DFT results

Task: estimate the r2SCAN meta-GGA result for Rh7Ga8 (space group Pm-3m).
Answer: energy above competing phases 22 meV/atom and states at Fermi level 0.28 per eV per atom

Task: estimate the r²SCAN+rVV10 result for SrGaSiH (space group P3m1, no. 156).
Answer: energy above competing phases -21 meV/atom and cohesive energy 3.56 eV/atom

Q: What does r2SCAN meta-GGA give for RbAu4Sn5 (space group P-6m2)?
A: The energy above competing phases is 40 meV/atom and the states at Fermi level is 0.32 per eV per atom.

Q: What does r2SCAN meta-GGA give for TiCo$_{2}$Ni (space group P4/mmm, no. 123)?
A: The energy above competing phases is 20 meV/atom and the states at Fermi level is 0.53 per eV per atom.

Task: estimate the r2SCAN meta-GGA result for Mg$_{4}$Cu$_{3}$As$_{4}$ (space group P$\bar{4}$2m, no. 111).
Answer: energy above competing phases 26 meV/atom

Task: estimate the r2SCAN meta-GGA result for ordered PaCBr$_{0.5}$Cl$_{0.5}$ (space group P4mm, no. 99).
Answer: energy above competing phases 30 meV/atom

Q: What does r2SCAN meta-GGA give for Mo3Ge4Si2 (space group Pnma)?
A: The energy above competing phases is 2 meV/atom.

Task: estimate the r2SCAN meta-GGA result for TiGeTe (space group P4/nmm, no. 129).
Answer: energy above competing phases 14 meV/atom and states at Fermi level 0.30 per eV per atom